Computed values

crystal; system; theory; remark; O K-edge XANES onset energy at σ = 0.25 Mb [eV]; centre of gravity of the oxygen K-edge X-ray absorption spectrum over 528–548 eV [eV]; E_peak of the O K-edge absorption (single peak) [eV]
InGaZnO₄ in a low-density amorphous state at 5.53 g/cm³; "O atom (of a hydroxyl; neighbours Ga at 1.88 Å (which has 4 O), Zn at 2.09 Å (4 O), Zn at 2.12 Å (5 O); H at 0.976 Å; 0.98 Å from the defect) at interstitial H (charge +1; as a hydroxyl; nearest metals Ga at 2.3 Å, Zn at 2.6 Å, Zn at 2.7 Å, Ga at 2.9 Å and In at 3.1 Å), convolved with a 1 eV broadening function, energies calibrated on the observed peak of ZnO"; r2SCAN with half a core hole; "such values missed their lab check; a learned potential made the glass"; 534.97; 540.21; 539.5